Calculated properties

Q: What does DFT-r2SCAN give for the point defect Fe$_{Pt}$ (site 2 of 5) in VPt$_{12}$Pd$_3$ (P4/mmm) (8.33% Fe substitution)?
A: The density of states within about 0.4 eV of the Fermi energy is 0.951 states/eV per atom, the spin polarisation near the Fermi level is 3.31 %, the total spin moment m$_s$ of the cell is 6.885 Bohr magnetons and the highest spin moment of any atom is 3.586 Bohr magnetons.

Task: estimate the DFT-PBEsol result for ZrTi$_3$Fe$_4$H$_4$ (Fmm2).
Answer: density of states within about 0.4 eV of the Fermi energy 0.645 states/eV per atom, modulus of rigidity (Hill average) 77.07 GPa, VRH-averaged elastic modulus E 203.9 GPa, ω$_{max}$(Γ) of the simulation cell 1330 cm⁻¹, mixing energy relative to TiFeH and ZrFeH in the Pmma structure 23.25 meV atom⁻¹ and isotropic Poisson ratio (VRH) 0.323